Relaxed structures from a DFT study of Si on C's site near the interface of SiO2 on 4H-SiC(1-100)

They can include metastable forms and reference structures, such as a clean host or a free molecule. Learned potentials proposed many of the starting structures, and made any amorphous part.

A periodic cell (C79H4O69Si113, charge +2), relaxed in HSE06:
265
Lattice="12.3112 0 0 0 10.0772 0 -0.1149 0.7693 25.09" pbc="T T T"
Si 7.597 4.875 0.062
Si 4.495 5.271 0.191
C 1.427 7.192 0.218
C 4.598 7.201 0.171
H 3.004 10.052 0.191
Si 10.686 5.078 0.344
Si 1.445 5.296 0.307
C 10.611 6.983 0.25
C 6.041 4.548 1.042
Si 2.986 2.808 1.127
Si 6.039 2.674 1.182
Si 12.266 2.662 1.17
C 9.115 4.503 1.15
C 12.261 4.558 1.172
C 2.997 4.702 1.194
Si 2.995 7.784 1.154
Si 12.264 7.795 1.219
Si 5.985 7.905 1.228
C 3.006 9.646 1.211
C 6.109 9.728 1.226
C 9.177 9.741 1.234
C 12.191 9.652 1.205
Si 9.163 2.668 1.277
Si 9.323 7.935 1.323
C 1.494 2.105 2.037
C 4.492 2.124 2.033
Si 1.468 0.214 2.066
Si 4.52 0.248 2.081
C 7.595 2.102 2.098
C 10.731 2.105 2.105
Si 7.621 0.233 2.155
Si 10.728 0.239 2.156
Si 6.087 5.22 2.878
Si 9.146 5.212 2.92
C 6.115 7.13 2.899
C 9.183 7.125 2.941
C 12.245 7.115 2.943
C 3.018 7.156 2.926
Si 12.251 5.21 2.959
Si 3.011 5.265 2.963
Si 1.482 2.724 3.834
Si 4.533 2.732 3.828
C 1.478 4.614 3.844
C 4.559 4.622 3.804
C 7.615 4.619 3.807
C 10.694 4.615 3.819
Si 1.484 7.768 3.848
Si 4.548 7.774 3.835
C 1.467 9.653 3.834
C 4.557 9.658 3.833
Si 7.621 2.727 3.862
Si 10.717 2.727 3.869
Si 7.634 7.763 3.855
Si 10.738 7.757 3.883
C 7.64 9.64 3.877
C 10.711 9.639 3.879
Si 3.011 0.205 4.733
Si 6.088 0.208 4.744
C 3.009 2.098 4.712
C 6.079 2.099 4.702
C 9.172 2.099 4.729
C 12.255 2.1 4.723
Si 9.178 0.204 4.771
Si 12.257 0.206 4.758
Si 1.477 5.239 5.631
Si 4.562 5.24 5.599
Si 7.633 5.24 5.607
Si 10.709 5.238 5.615
C 1.482 7.134 5.612
C 4.568 7.136 5.591
C 7.647 7.132 5.601
C 10.719 7.128 5.623
Si 3.012 2.719 6.492
Si 6.096 2.718 6.481
Si 9.183 2.72 6.515
Si 12.251 2.721 6.506
C 3.026 4.609 6.494
C 6.094 4.606 6.467
C 9.178 4.608 6.485
C 12.241 4.61 6.5
Si 3.028 7.756 6.507
Si 6.107 7.76 6.495
Si 9.183 7.759 6.517
Si 12.258 7.757 6.527
C 3.016 9.643 6.494
C 6.104 9.645 6.495
C 9.189 9.645 6.52
C 12.256 9.643 6.513
C 4.56 2.089 7.331
C 1.469 2.091 7.365
C 7.637 2.091 7.358
C 10.725 2.1 7.403
Si 1.48 10.276 7.401
Si 4.561 10.273 7.376
Si 7.646 10.277 7.394
Si 10.728 10.28 7.421
Si 6.1 5.234 8.246
C 6.124 7.126 8.248
Si 3.032 5.232 8.293
Si 9.188 5.238 8.277
Si 12.239 5.236 8.295
C 3.039 7.126 8.275
C 9.191 7.13 8.274
C 12.253 7.128 8.293
Si 1.464 2.707 9.142
Si 4.57 2.713 9.092
Si 7.642 2.716 9.134
C 1.469 4.596 9.147
C 7.635 4.603 9.094
C 4.575 9.623 9.128
Si 10.732 2.722 9.201
C 4.587 4.602 9.165
C 10.707 4.613 9.211
Si 4.602 7.74 9.154
Si 1.493 7.752 9.167
Si 7.655 7.757 9.164
Si 10.712 7.758 9.198
C 1.48 9.638 9.165
C 7.661 9.641 9.151
C 10.738 9.646 9.186
C 3.03 2.052 9.912
C 6.089 2.075 9.955
C 9.176 2.086 10.021
Si 3.04 10.234 10.022
Si 6.109 10.271 10.004
C -0.035 2.105 10.113
Si -0.041 10.279 10.103
Si 9.198 10.282 10.06
Si 7.633 5.239 10.847
Si 1.468 5.24 10.92
C 1.504 7.131 10.932
C 4.652 7.117 10.928
C 7.666 7.138 10.934
Si 4.634 5.224 10.984
Si 10.703 5.262 11.024
C 10.697 7.156 10.992
Si 3.019 2.702 11.613
Si 6.052 2.677 11.712
C 3.02 4.591 11.736
Si 9.195 2.687 11.797
C 6.194 4.55 11.846
C 9.107 4.566 11.777
Si 3.098 7.7 11.777
Si -0.044 7.77 11.812
Si 6.162 7.808 11.834
C 3.061 9.572 11.794
C 6.125 9.681 11.762
C 9.209 9.701 11.843
Si -0.027 2.756 11.935
C 12.255 4.653 11.916
Si 9.161 7.825 11.873
C -0.029 9.632 11.893
C 4.5 2.093 12.578
C 7.589 2.12 12.633
C 1.602 2.053 12.661
C 10.72 2.091 12.717
Si 1.563 10.222 12.706
Si 4.579 10.282 12.651
Si 7.634 10.331 12.679
Si 10.752 10.297 12.803
O 8.683 4.943 13.126
O 3.275 6.926 13.223
O 12.227 7.106 13.304
Si 2.983 5.336 13.444
Si 7.146 4.445 13.508
O 6.376 7.499 13.454
O 8.964 7.561 13.496
Si 0.079 5.512 13.598
H 10.649 2.483 13.74
O 2.115 2.534 13.935
O 7.297 2.836 13.865
Si 3.757 2.779 14.116
H 4.621 9.83 14.055
O 1.556 5.252 14.177
O 1.752 9.706 14.23
O 7.598 9.712 14.188
O 3.997 4.402 14.309
Si 7.65 8.085 14.328
O 10.829 9.835 14.374
O 6.638 5.124 14.839
O 11.384 5.079 14.772
O 4.212 2.068 15.464
Si 1.786 8.981 15.674
O 2.81 7.715 15.771
O 7.669 7.782 15.915
Si 11.205 9.387 15.89
O 0.258 8.51 15.95
Si 11.378 4.644 16.323
O 11.086 3.052 16.368
Si 6.133 5.141 16.366
O 5.113 6.395 16.456
O 9.984 8.619 16.586
O 11.513 0.573 16.837
Si 4.033 7.514 16.827
O 2.308 10.065 16.772
Si 4.235 2.819 16.896
O 5.522 3.762 16.941
O 2.998 3.844 17.065
O 0.485 4.894 17.1
O 10.171 5.394 17.061
O 4.665 9.017 17.067
O 7.463 5.222 17.229
Si 8.545 8.271 17.219
Si 11.745 2.02 17.418
O 0.985 2.39 17.667
Si 3.636 10.135 17.707
Si 1.573 3.896 17.791
O 4.215 1.557 17.913
Si 8.843 5.462 17.966
O 7.819 9.53 17.99
O 3.368 7.094 18.253
O 8.728 7.065 18.325
O 11.084 2.223 18.877
O 8.945 4.278 19.088
O 3.291 9.584 19.2
O 1.855 4.302 19.332
O 9.747 9.773 19.535
Si 8.149 10.116 19.481
Si 3.509 8.021 19.566
O 7.97 1.683 19.726
O 12.094 8.265 20.041
O 5.002 7.82 20.142
Si 8.623 3.144 20.219
Si 11.354 2.199 20.466
Si 10.981 9.373 20.486
O 2.367 7.573 20.598
O 7.243 9.232 20.569
Si 1.258 4.372 20.819
O 11.712 0.676 20.911
O 0.208 3.163 21.013
O 0.5 5.806 20.982
Si 0.816 7.391 20.965
O 9.946 2.72 21.065
Si 6.248 8.042 21.116
O 7.785 4.052 21.307
O 6.99 6.61 21.342
O 10.185 8.697 21.701
O 2.457 4.172 21.933
Si 7.855 5.461 22.089
O 9.327 6.218 22.289
O 0.63 7.964 22.475
O 5.568 8.33 22.589
Si 9.632 7.728 22.774
O 2.937 8.97 23.15
O 8.252 8.335 23.436
Si 2.725 4.53 23.477
O 7.39 5.099 23.619
Si 1.382 8.812 23.604
Si 4.478 8.932 23.605
O 0.74 10.316 23.703
O 4.066 5.455 23.767
O 4.955 10.491 23.765
O 10.453 0.832 23.915
O 1.435 5.438 23.901
O 7.612 0.86 23.951
H 10.634 5.424 24.029
O 10.678 8.052 24.022
Si 11.95 1.047 24.569
Si 6.126 1.137 24.596
Si 9.05 1.229 24.624
O 2.836 3.296 24.573
O 5.923 2.735 24.78
O 12.162 2.661 24.784
O 9.061 2.836 24.845
Si 7.631 7.862 24.837

A periodic cell (C79H4O69Si113, charge +2), relaxed in HSE06:
265
Lattice="12.3112 0 0 0 10.0772 0 -0.1149 0.7693 25.09" pbc="T T T"
Si 4.454 5.264 0.216
C 1.427 7.185 0.217
C 4.54 7.194 0.239
H 2.968 10.041 0.191
Si 10.679 5.111 0.349
Si 1.421 5.289 0.306
C 10.663 7.009 0.296
C 6.013 4.553 1.026
Si 2.961 2.8 1.127
C 9.062 4.558 1.093
Si 6.012 2.678 1.168
Si 9.124 2.697 1.226
Si 12.242 2.651 1.153
C 12.24 4.543 1.169
C 2.963 4.689 1.199
Si 2.964 7.773 1.178
Si 12.244 7.769 1.203
Si 6.029 7.901 1.185
C 2.982 9.638 1.213
C 12.174 9.639 1.194
C 6.073 9.739 1.215
C 9.126 9.694 1.187
Si 9.339 7.892 1.264
C 1.467 2.094 2.029
C 4.469 2.124 2.026
Si 1.441 0.205 2.061
Si 4.499 0.246 2.074
Si 7.596 0.23 2.13
Si 10.694 0.221 2.122
C 7.576 2.105 2.07
C 10.685 2.102 2.07
Si 6.072 5.223 2.864
Si 9.118 5.214 2.891
C 2.996 7.147 2.939
C 6.106 7.132 2.881
C 9.154 7.124 2.901
C 12.241 7.108 2.942
Si 12.235 5.203 2.952
Si 2.989 5.258 2.966
Si 1.461 2.716 3.824
Si 4.514 2.73 3.818
Si 7.603 2.723 3.841
Si 10.691 2.72 3.844
C 1.459 4.604 3.842
C 4.544 4.62 3.795
C 7.598 4.614 3.789
C 10.668 4.608 3.795
Si 4.541 7.768 3.818
Si 7.62 7.76 3.832
C 1.447 9.646 3.83
C 4.538 9.654 3.825
Si 1.464 7.759 3.851
Si 10.723 7.752 3.853
C 7.622 9.64 3.856
C 10.688 9.635 3.855
Si 2.993 0.198 4.724
Si 6.072 0.203 4.73
Si 12.235 0.199 4.741
C 2.991 2.092 4.703
C 6.063 2.095 4.687
C 9.152 2.092 4.713
C 12.229 2.094 4.706
Si 9.158 0.198 4.753
Si 1.462 5.232 5.625
Si 4.549 5.236 5.589
Si 7.619 5.235 5.59
Si 10.691 5.23 5.595
C 1.469 7.127 5.613
C 4.557 7.132 5.58
C 7.635 7.128 5.583
C 10.702 7.122 5.6
Si 2.998 2.712 6.482
Si 6.083 2.712 6.468
Si 9.168 2.713 6.5
Si 12.233 2.714 6.491
C 3.013 4.603 6.487
C 6.082 4.6 6.455
C 9.164 4.602 6.471
C 12.223 4.603 6.487
Si 3.017 7.749 6.498
Si 12.242 7.749 6.513
Si 6.096 7.754 6.482
Si 9.17 7.753 6.501
C 3.003 9.637 6.487
C 6.092 9.64 6.484
C 9.176 9.639 6.505
C 12.239 9.636 6.5
C 4.547 2.082 7.322
C 7.624 2.084 7.346
C 1.453 2.084 7.355
C 10.71 2.092 7.392
Si 1.466 10.268 7.389
Si 4.548 10.265 7.367
Si 7.634 10.27 7.381
Si 10.714 10.272 7.41
Si 6.091 5.227 8.234
C 6.116 7.119 8.239
Si 3.023 5.225 8.283
Si 9.178 5.23 8.262
Si 12.228 5.228 8.282
C 3.031 7.119 8.269
C 9.182 7.123 8.262
C 12.241 7.12 8.283
Si 1.453 2.698 9.132
Si 4.56 2.705 9.082
Si 7.633 2.708 9.122
C 1.459 4.588 9.137
C 7.627 4.595 9.082
Si 4.594 7.732 9.148
C 4.566 9.615 9.122
C 7.653 9.633 9.142
Si 10.722 2.713 9.19
C 4.578 4.594 9.157
C 10.698 4.604 9.2
Si 1.484 7.743 9.157
Si 7.647 7.749 9.153
Si 10.703 7.749 9.188
C 1.47 9.629 9.158
C 10.731 9.638 9.18
C 3.019 2.045 9.906
C 6.08 2.067 9.945
C 9.167 2.076 10.011
Si 3.03 10.225 10.016
Si 6.102 10.262 9.994
C -0.043 2.095 10.108
Si -0.046 10.27 10.1
Si 9.191 10.273 10.051
Si 7.63 5.231 10.833
Si 1.463 5.231 10.909
C 1.499 7.122 10.926
C 4.646 7.108 10.927
C 7.662 7.13 10.928
Si 4.628 5.214 10.975
Si 10.699 5.252 11.011
C 10.692 7.147 10.984
Si 3.011 2.69 11.61
Si 6.048 2.669 11.7
C 3.014 4.582 11.731
Si 9.191 2.677 11.785
C 6.191 4.542 11.835
C 9.105 4.555 11.761
Si 3.092 7.692 11.774
Si -0.049 7.76 11.805
Si 6.159 7.8 11.83
C 3.057 9.563 11.792
C 6.122 9.673 11.755
C 9.206 9.691 11.837
Si -0.03 2.742 11.933
C 12.252 4.64 11.908
Si 9.158 7.815 11.866
C -0.028 9.622 11.898
C 4.497 2.086 12.572
C 7.584 2.113 12.622
Si 4.577 10.275 12.644
C 1.6 2.035 12.671
C 10.714 2.079 12.713
Si 1.568 10.2 12.725
Si 7.631 10.324 12.67
Si 10.749 10.284 12.801
O 8.685 4.936 13.111
O 3.262 6.928 13.232
O 12.222 7.095 13.298
Si 2.979 5.332 13.439
Si 7.149 4.437 13.488
O 6.378 7.5 13.455
O 8.965 7.556 13.493
Si 0.078 5.501 13.584
H 10.639 2.476 13.734
O 2.119 2.525 13.941
O 7.297 2.83 13.855
H 4.623 9.826 14.049
Si 3.761 2.777 14.109
O 1.553 5.243 14.172
O 1.789 9.658 14.248
O 7.6 9.713 14.183
O 4 4.402 14.3
Si 7.656 8.087 14.325
O 10.834 9.813 14.374
O 6.652 5.126 14.819
O 11.387 5.066 14.761
O 4.227 2.082 15.464
Si 1.809 8.967 15.717
O 2.82 7.695 15.926
O 7.69 7.797 15.92
Si 11.22 9.387 15.892
O 0.273 8.506 15.974
Si 11.397 4.656 16.317
Si 6.166 5.154 16.347
O 11.09 3.069 16.389
O 5.177 6.433 16.432
O 9.996 8.648 16.622
O 11.548 0.589 16.808
O 2.327 10.078 16.798
Si 4.249 2.851 16.884
O 5.536 3.792 16.935
Si 4.131 7.55 16.89
O 4.715 9.081 17.049
O 3.014 3.877 17.05
O 0.505 4.911 17.089
O 10.206 5.43 17.055
O 7.505 5.212 17.2
Si 8.557 8.27 17.234
Si 11.769 2.026 17.413
O 1.007 2.409 17.658
Si 3.671 10.173 17.706
Si 1.592 3.914 17.78
O 4.228 1.601 17.916
Si 8.875 5.459 17.951
O 7.811 9.499 18.049
O 8.733 7.055 18.333
O 3.712 7.127 18.411
O 11.115 2.19 18.879
O 8.989 4.256 19.053
O 3.373 9.627 19.216
O 1.879 4.317 19.321
Si 8.184 10.117 19.513
O 9.772 9.775 19.555
O 7.991 1.677 19.734
Si 3.587 8.1 19.685
O 12.105 8.262 20.014
Si 8.666 3.139 20.197
Si 11.389 2.183 20.467
Si 11.006 9.361 20.503
O 2.352 7.587 20.551
O 4.925 8.034 20.621
O 7.303 9.241 20.665
Si 1.278 4.375 20.808
O 11.737 0.664 20.929
Si 0.816 7.388 20.944
O 0.242 3.154 20.998
O 0.505 5.802 20.963
O 9.979 2.716 21.055
O 7.825 4.062 21.264
Si 6.367 8.064 21.275
O 7.012 6.598 21.414
O 10.221 8.655 21.699
O 2.472 4.189 21.927
Si 7.918 5.419 22.119
O 9.349 6.223 22.332
O 0.654 7.963 22.449
Si 9.707 7.728 22.837
O 5.881 8.238 23.007
O 2.971 8.901 23.12
Si 2.713 4.538 23.479
O 8.362 8.387 23.483
O 7.431 4.979 23.609
Si 1.387 8.786 23.606
Si 4.443 8.923 23.742
O 0.761 10.301 23.698
O 4.945 10.47 23.734
O 4.045 5.48 23.772
O 10.445 0.817 23.896
O 7.577 0.87 23.917
O 1.415 5.434 23.896
H 10.644 5.451 24.039
O 10.789 8.028 24.027
Si 7.096 7.884 24.345
Si 11.946 1.026 24.557
Si 6.104 1.146 24.593
Si 9.031 1.21 24.593
O 2.827 3.3 24.566
O 12.154 2.642 24.767
O 5.878 2.738 24.761
O 9.043 2.818 24.814
Si 7.411 5.705 25.081

A periodic cell (C79H4O69Si113, charge +1, net moment 1 μB), relaxed in HSE06:
265
Lattice="12.3112 0 0 0 10.0772 0 -0.1149 0.7693 25.09" pbc="T T T"
Si 7.609 4.917 0.082
Si 4.494 5.277 0.195
C 1.443 7.19 0.221
C 4.541 7.202 0.177
H 3.003 10.047 0.197
Si 1.45 5.297 0.313
C 10.714 7.01 0.315
Si 10.711 5.111 0.367
C 6.044 4.548 1.044
Si 2.99 2.803 1.134
Si 2.991 7.777 1.147
Si 6.045 2.675 1.176
Si 12.272 2.656 1.175
C 9.13 4.509 1.152
C 12.275 4.545 1.183
C 3 4.693 1.198
Si 12.263 7.773 1.198
Si 5.981 7.888 1.169
C 3.006 9.642 1.218
C 12.202 9.644 1.211
C 6.1 9.726 1.228
C 9.185 9.72 1.239
Si 9.172 2.674 1.271
Si 9.306 7.877 1.278
C 1.499 2.097 2.043
C 4.497 2.122 2.034
Si 1.467 0.207 2.065
Si 4.526 0.242 2.076
Si 7.628 0.218 2.14
Si 10.725 0.222 2.146
C 7.601 2.097 2.092
C 10.736 2.095 2.105
Si 6.091 5.221 2.87
Si 9.152 5.214 2.92
C 6.113 7.13 2.88
C 12.256 7.11 2.946
C 3.018 7.151 2.928
Si 12.259 5.207 2.96
Si 3.015 5.262 2.962
C 9.19 7.12 2.951
Si 1.486 2.718 3.832
Si 4.538 2.728 3.822
C 4.564 4.618 3.806
C 7.618 4.612 3.806
C 10.701 4.607 3.822
Si 1.484 7.76 3.843
Si 4.557 7.766 3.818
Si 7.638 7.753 3.832
C 1.471 9.647 3.838
C 4.559 9.653 3.833
Si 7.625 2.721 3.851
Si 10.721 2.721 3.862
C 1.485 4.607 3.85
Si 10.736 7.745 3.867
C 7.642 9.634 3.873
C 10.716 9.631 3.88
Si 3.015 0.197 4.727
Si 6.093 0.2 4.733
C 3.014 2.092 4.713
C 6.084 2.094 4.7
C 9.175 2.092 4.727
C 12.258 2.093 4.725
Si 9.181 0.195 4.76
Si 12.259 0.197 4.751
Si 1.482 5.234 5.629
Si 4.566 5.237 5.593
Si 7.636 5.236 5.597
Si 10.714 5.234 5.609
C 1.486 7.129 5.615
C 4.572 7.132 5.586
C 7.648 7.127 5.594
C 10.725 7.123 5.622
Si 3.017 2.714 6.486
Si 6.1 2.713 6.472
Si 9.186 2.714 6.506
Si 12.254 2.716 6.5
C 3.031 4.604 6.497
C 6.098 4.601 6.466
C 9.181 4.603 6.484
C 12.245 4.604 6.502
Si 3.033 7.75 6.499
Si 6.111 7.754 6.485
Si 9.186 7.752 6.505
Si 12.261 7.75 6.52
C 3.02 9.638 6.494
C 6.108 9.64 6.492
C 9.192 9.64 6.516
C 12.259 9.638 6.513
C 4.564 2.084 7.33
C 1.473 2.086 7.365
C 7.641 2.086 7.356
C 10.728 2.095 7.401
Si 1.484 10.27 7.394
Si 4.565 10.267 7.369
Si 7.649 10.271 7.385
Si 10.73 10.274 7.413
Si 6.104 5.23 8.239
C 6.128 7.121 8.245
Si 3.036 5.228 8.288
Si 9.191 5.233 8.269
Si 12.243 5.231 8.29
C 3.043 7.122 8.275
C 9.194 7.126 8.271
C 12.256 7.123 8.294
Si 1.468 2.701 9.136
Si 4.574 2.708 9.086
Si 7.646 2.711 9.127
C 1.473 4.591 9.147
C 7.639 4.598 9.093
Si 4.606 7.735 9.148
C 4.579 9.619 9.126
C 7.665 9.637 9.148
Si 10.734 2.717 9.194
C 4.591 4.597 9.165
C 10.71 4.608 9.21
Si 1.497 7.747 9.162
Si 7.659 7.752 9.157
Si 10.715 7.752 9.191
C 1.483 9.633 9.164
C 10.741 9.641 9.184
C 3.034 2.048 9.91
C 6.093 2.071 9.953
C 9.179 2.081 10.018
Si 3.044 10.229 10.016
Si 6.113 10.266 9.998
C -0.032 2.1 10.111
Si -0.038 10.274 10.097
Si 9.201 10.277 10.054
Si 7.637 5.235 10.841
Si 1.471 5.236 10.916
C 1.507 7.126 10.932
C 4.656 7.113 10.927
C 7.67 7.134 10.933
Si 4.638 5.219 10.979
Si 10.706 5.258 11.018
C 10.7 7.152 10.991
Si 3.022 2.698 11.609
Si 6.056 2.673 11.707
C 3.023 4.586 11.734
Si 9.198 2.683 11.791
C 6.198 4.546 11.845
C 9.11 4.562 11.774
Si 3.101 7.696 11.773
Si -0.041 7.764 11.808
Si 6.166 7.804 11.83
C 3.064 9.567 11.792
C 6.128 9.677 11.759
C 9.212 9.696 11.84
Si -0.024 2.751 11.93
C -0.054 4.648 11.916
Si 9.164 7.82 11.87
C -0.026 9.627 11.89
C 4.503 2.09 12.576
C 7.592 2.116 12.629
Si 4.582 10.278 12.647
C 1.605 2.048 12.657
C 10.723 2.087 12.714
Si 1.566 10.218 12.701
Si 7.638 10.327 12.674
Si 10.754 10.292 12.799
O 8.688 4.938 13.125
O 3.277 6.922 13.222
O 12.229 7.101 13.303
Si 2.985 5.332 13.44
Si 7.149 4.441 13.503
O 6.38 7.498 13.454
O 8.967 7.559 13.495
Si 0.082 5.507 13.596
H 10.653 2.479 13.737
O 2.118 2.528 13.933
O 7.302 2.832 13.863
Si 3.759 2.776 14.112
H 4.624 9.828 14.051
O 1.559 5.248 14.176
O 1.753 9.705 14.228
O 7.602 9.713 14.185
O 3.999 4.399 14.307
Si 7.655 8.086 14.327
O 10.83 9.83 14.371
O 6.641 5.119 14.836
O 11.391 5.078 14.778
O 4.214 2.068 15.462
Si 1.788 8.979 15.671
O 2.812 7.714 15.766
O 7.673 7.788 15.916
O 0.26 8.508 15.948
Si 11.207 9.386 15.888
Si 11.381 4.644 16.33
O 11.089 3.053 16.375
Si 6.136 5.14 16.363
O 5.116 6.394 16.448
O 9.986 8.624 16.589
O 11.523 0.575 16.826
Si 4.035 7.514 16.824
O 2.311 10.063 16.769
Si 4.235 2.819 16.895
O 5.522 3.762 16.938
O 2.998 3.842 17.067
O 0.488 4.892 17.108
O 10.172 5.393 17.066
O 4.667 9.017 17.058
O 7.466 5.223 17.225
Si 8.545 8.278 17.225
Si 11.748 2.018 17.424
O 0.989 2.39 17.669
Si 3.639 10.131 17.706
Si 1.576 3.895 17.801
O 4.217 1.554 17.908
Si 8.843 5.462 17.972
O 7.821 9.536 17.996
O 3.368 7.094 18.246
O 8.728 7.066 18.323
O 11.088 2.211 18.88
O 8.94 4.275 19.089
O 3.295 9.579 19.195
O 1.864 4.296 19.34
O 9.738 9.769 19.549
Si 8.141 10.117 19.498
Si 3.508 8.013 19.568
O 7.968 1.688 19.739
O 5.002 7.808 20.132
O 12.068 8.251 20.06
Si 8.621 3.152 20.238
Si 11.356 2.188 20.473
Si 10.959 9.361 20.52
O 2.351 7.567 20.579
O 7.22 9.236 20.567
Si 1.262 4.365 20.83
O 11.705 0.666 20.917
O 0.217 3.15 21.005
O 0.498 5.795 20.98
Si 0.805 7.385 20.975
O 9.952 2.724 21.065
Si 6.238 8.035 21.129
O 7.798 4.068 21.323
O 6.985 6.605 21.337
O 10.152 8.708 21.729
O 2.459 4.166 21.941
Si 7.864 5.481 22.115
O 9.329 6.238 22.302
O 0.637 7.955 22.479
O 5.53 8.32 22.578
Si 9.613 7.748 22.833
O 2.925 8.986 23.133
O 8.2 8.328 23.426
Si 2.728 4.526 23.49
O 7.393 5.121 23.638
Si 1.38 8.806 23.615
Si 4.459 8.925 23.616
O 0.733 10.311 23.7
O 4.069 5.447 23.771
O 4.958 10.481 23.766
O 10.454 0.835 23.918
O 1.437 5.432 23.906
O 7.612 0.863 23.958
O 10.692 8.048 24.032
H 10.65 5.456 24.051
Si 11.949 1.039 24.58
Si 6.125 1.131 24.604
Si 9.052 1.218 24.64
O 2.836 3.288 24.579
O 5.917 2.732 24.776
O 12.171 2.654 24.788
O 9.067 2.83 24.846
Si 7.594 7.908 24.874
